DFT results

* BaCd2In2 (I4/mmm, No. 139), wavelength: 300, thickness: 10: PBEsol, for the best-conducting or the mean polarisation lowest plasmon energy ħω_p (highest-conductivity or averaged polarization) 9.34 eV
* ScIrSb (Pnma, No. 62): r2SCAN, for the best-conducting or the mean polarisation lowest plasmon energy ħω_p (highest-conductivity or averaged polarization) 18.53 eV